DFT results

Within PBE0-D3(BJ) on r2SCAN+rVV10 geometries, one NH3 molecule in amorphous hydrogenated silicon-rich nitride (SiN:H) with 13 atomic percent hydrogen (simulation cell Si₅₂N₅₆H₁₆) (at one cell's bottleneck, centred 1.74 Å from the nearest atom of the undisturbed glass, closest contact H to N 1.57 Å) (remark: not checked against measurements; the glass is a bond-switching model; for the intact gas, which may also react with the glass; the gas reacts beyond the saddle; a lower path may be missing) is found to have a barrier to permeation (highest point of the easiest path through the glass, relative to the free gas) of 4.12 eV and a barrier to diffusion (highest point of the easiest path through the glass, relative to the lowest site) of 4.83 eV. a free-standing (101) slab of polar orthorhombic (Pca21) HfO₂ with 8 cation layers (polar axis c, with 3 H2O taken up on each face per 36 Å² cell) was studied in r2SCAN+rVV10 (remark: not checked against measurements; includes the effect of the field from its faces' net charge; it may have no barrier to the lower form; only metastable), where its excess energy per surface area (mean of both faces, relative to the crystal and free H2O at 0 K) equals 0.100 J/m², its energy relative to the bulk monoclinic (P21/c) phase and free H2O at 0 K equals 73.2 meV per cation and its energy above the lowest structure found for this film equals 100 meV per cation. Within DFT-r2SCAN, vacancy-mediated migration of molybdenum in hexagonal HfB₂ (P6/mmm, #191) (on Hf's site, paired with a vacancy of Hf) is found to have a Bader charge of Mo (in the lowest state) of 0.92 e, a magnetic moment of Mo (in the lowest state) of 0 μB, a relaxation volume (in the lowest state) of -7.6 Å³, a shortest Mo-B distance (in the lowest state) of 2.49 Å and a shortest Mo-Hf distance (in the lowest state) of 3.12 Å. A C atom (bonded to O and Mo; one of 4 alike) of intact adsorbed Mo(CO)6 on bare (111) face of Cu₂O (coverage 0.81 per nm²) was studied in r2SCAN ΔSCF on r2SCAN+rVV10 geometries (remark: not checked against measurements; another termination may be more stable; the surface is metastable, as it has a lower form; partly dissociated, with a bond stretched by over 18%; includes a rearrangement of the slab; a bond of the surface opens), where its initial-state part of the C 1s shift (relative to C bonded to O and Mo in gaseous hexacarbonylmolybdenum) equals 0.27 eV. Within r2SCAN ΔSCF on r2SCAN+rVV10 geometries, a C atom (in C8H23OSb2Si2; bonded to 3 H and Si; one of 6 alike) of the adsorbed product of the step O-Sb(OEt)2* + Sb(SiMe3)3 → O-Sb(OEt)(Sb(SiMe3)2)* + SiMe3(OEt) (earlier: Sb(OEt)3 binds at O-H and loses OEt as EtOH) on (101) surface of α-cristobalite SiO₂ with a single-silanol density of 4.9 nm⁻² (coverage 0.61 per nm²) (remark: its lab check passed, but had no case like this; the product may have lower forms; less sure, as electrons probably drifted into a level that the hole pulls down) is found to have a core-level C 1s binding energy (from the vacuum level of the adsorbate-free surface, calibrated to one measured line) of 289.82 eV. the surface step AlH(CH₃)₂(ads) → AlH(CH₃)(ads) + CH₃(ads) on Al/Ni-terminated NiAl(110) with a preadsorbed Cp coverage of 2.4 nm⁻² (1.64 nm² cell) was studied in optB88-vdW//rev-vdW-DF2 (remark: the same calculation in rev-vdW-DF2 missed its lab check on clean surfaces' barriers; the layer rearranges into a higher form than its reference, and a lower one may exist; the search may have missed a lower arrangement of the layer), where its activation barrier from the adsorbed reactant equals 0.68 eV. Within DFT-r2SCAN, the Si-decorated Σ19 (331)[1-10] symmetric tilt GB in face-centred cubic Cu (substituting for Cu, 0.9 solute atoms per nm²) is found to have a shortest Si-Cu distance of 2.39 Å, a Bader charge of the Si solute of 0.16 e and an expansion normal to the boundary, relative to the clean one of 0.00 Å. Within HSE06-D3(BJ)//r2SCAN+rVV10, the etch step (*Ge)GeF3 + HF(g) + H2O(g) → *GeH + GeF4(g) + H2O(g) (HF breaking the last Ge-Ge back bond, with H2O as the proton's relay; once the site has reacted with 2 HF) on Ge(111) surface with each topmost Ge atom bonded to one H atom (1.25 nm² cell) (remark: r2SCAN+rVV10 missed its lab check on barriers; a barrierless path may exist; a lower path may exist; other bonds change too) is found to have an activation barrier (from the adsorbed state) of 2.21 eV and a transition-state energy (relative to the separated reactants) of 1.35 eV.